Simulation summary

Within mTASK, a (010)-oriented film of Se3 Sn2 Sr1 (~11 Å thick, indexed on the ordered crystal's axes) is found to have a calculated band gap of 1.63 eV. Cd3 Mg1 S4 (P-4m2) was studied in GGA-PBEsol, where its calculated band gap equals 1.45 eV. Within TASK, a Hf1 O6 Pb1 Sr2(010) slab (P21/c) (5.9 Å slab) is found to have a calculated band gap of 2.97 eV. Within DFT-LDA, a (010)-oriented film of Pt2 Ti1 (around 8 Å in thickness) is found to have a calculated band gap of 0.00 eV. Within HSE, an Al8 Co1 Cu2(001) slab (C2/m) (14.9 Å slab) is found to have a calculated band gap of 0.00 eV. NbVC (C2/m) was studied in HSE, where its calculated band gap equals 0.00 eV. NiCuAl (I4mm) was studied in r²SCAN, where its calculated band gap equals 0.00 eV. Within HSE, H1 O2 Tb1 (P21/m) is found to have a calculated band gap of 4.47 eV. Within HSE, a Cs2 I6 Th1(0001) slab (P-3m1) (20.5 Å slab) is found to have a calculated band gap of 4.12 eV. Within WC, Ba4Au3 (P-1) is found to have a calculated band gap of 0.00 eV. Within HSE, a Fe3 Sc2 Si1(10-10) slab (P63/mmc) (4.2 Å slab) is found to have a calculated band gap of 0.00 eV. Within GW (G0W0 from PBE), Al3 As2 P1 (Imm2) is found to have a calculated band gap of 2.05 eV.